Calculated properties

- [Hf(C3H2O4)2(OH)2]²⁻(aq), octahedral, singlet, ligand bound by 4 carboxyl O; ligand, in any protonation state: malonate: B3LYP-D4/C-PCM with no outer waters shortest bond length from Hf to the ligand's carboxyl O 2.129 Å, longest bond length from Hf to the ligand's carboxyl O 2.177 Å, bond length from Hf to hydroxide 2.014 Å